DFT results

Q: What does DFT-HSE06 give for a phosphorus substitutional on oxygen (PO) (next to 3 Ga and 1 Ni) in inverse spinel NiGa2O4 (#74) (1-in-16 replacement) (remark: not the ground state; doubtful: it includes the strain energy of another functional's geometry)?
A: The substitution energy is 6.38 eV.

Task: estimate the PET-OMat-S (machine-learned potential) result for V substituting for Mn in MnFe2Al (Fm-3m) (1 in 8) (remark: not the ground state).
Answer: substitution energy -1.02 eV

Task: estimate the r²SCAN+rVV10 result for Al substituting for Sn in Ag2MnSnS4 (I-4) (1 in 4).
Answer: substitution energy -1.34 eV

Task: estimate the DFT-HSE06 result for a gold substitutional on cobalt (AuCo) in PtCoO2 (#166) (1-in-7 replacement).
Answer: substitution energy 6.88 eV